Computed values

Ru2RhNiAl4 (R-3m), -1% uniaxial strain along [0001]; PBE; average DOS within approximately ±0.2 eV of the Fermi level 0.192 states/eV per atom; energy relative to the unstrained structure 1.243 meV atom⁻¹; tension-positive uniaxial stress -3.104 GPa
Pt₃NiGe₂Si₂ (No. 6); PBE; average DOS within approximately ±0.2 eV of the Fermi level 0.297 states/eV per atom
HfZr₂Nb₂N₅ (No. 107), under 20 GPa; PBEsol; average DOS within approximately ±0.2 eV of the Fermi level 0.316 states/eV per atom
AlB2-type ThAl₂, -1.2% [0001] uniaxial strain; PBEsol; average DOS within approximately ±0.2 eV of the Fermi level 0.260 states/eV per atom; mean carrier speed at the Fermi energy 4.582 10⁵ m/s; energy relative to the unstrained structure 0.598 meV atom⁻¹; tension-positive uniaxial stress -0.678 GPa